fluorinated monoclinic ZrO2(-111), with 18.0 F per nm², reaction ZrCl2* + F* + HCl(g) → ZrCl3* + HF(g) at a top Zr atom (originally bonded to 6 F; already out on the surface, 6.4 Å from its lattice site), in a rebuilt form of the surface, 1.33 nm² cell; r²SCAN+rVV10 (remark: not checked against measurements; the surface has many rebuilt forms, and lower ones may exist; the surface is metastable, as it has a lower form); reaction energy of the ligand's uptake 0.25 eV